Computed values

Formula; Symmetry; Case; Functional; Remark; Surface energy [J/m2]
Na4CdAs2; R-3m, rhombohedral; (11-20) surface, 12.8 Å film; HSE06; -; 0.4
Ba2GaSnAs; P21/m; (010) surface, 6.9 Å film; r²SCAN+SOC; doubtful: it includes the strain energy of another functional's geometry; 0.7
HgZn4STe4; R3m; (11-20) surface, 8.5 Å film; r²SCAN+rVV10; -; 0.3
Ca2LaCu; P4mm, tetragonal; (110) surface, 10.2 Å film; PET-MAD-S 1.6 (machine-learned potential); -; 0.6
Ba2AuCu; Amm2, orthorhombic; (010) surface, 11.3 Å film; LDA; doubtful: it includes the strain energy of another functional's geometry; 0.7
CaZnAl; Imm2, orthorhombic; (100) surface, 9.0 Å film; PBEsol; -; 1.1
SrMgAu5; I-4m2; (100) surface, 10.7 Å film; HSE06; doubtful: it includes the strain energy of another functional's geometry; 0.9
ScBi3Se6; P21/m, monoclinic; (010) surface, 8.0 Å film; PBEsol; -; 0.4
Ti2Ge; I4/mcm, tetragonal; (101) surface, 7.8 Å film; HSE06; doubtful: it includes the strain energy of another functional's geometry; 2.0
AuNiSb; F-43m, cubic; (110) surface, 4.2 Å film; MACE-MPA-0 (machine-learned potential); -; 0.7
Y4HfN5; I4/m, tetragonal; (110) surface, 5.3 Å film; HSE06; doubtful: it includes the strain energy of another functional's geometry; 1.8
Mg3Y2Sc; P4/mmm, tetragonal; (110) surface, 5.2 Å film; LDA; doubtful: it includes the strain energy of another functional's geometry; 1.1
Ni7As2Te; I4/mmm, tetragonal; (100) surface, 5.7 Å film; PET-OMat-S (machine-learned potential); -; 1.1
V4AlSe8; F-43m; (001) surface, 5.0 Å film; PET-OMat-S (machine-learned potential); -; 0.2
Sr2RuH6; Fm-3m, cubic; (110) surface, 5.3 Å film; HISS; doubtful: it includes the strain energy of another functional's geometry; 0.7
Ca2LaN2; R-3m; (11-20) surface, 7.4 Å film; HISS; doubtful: it includes the strain energy of another functional's geometry; 0.9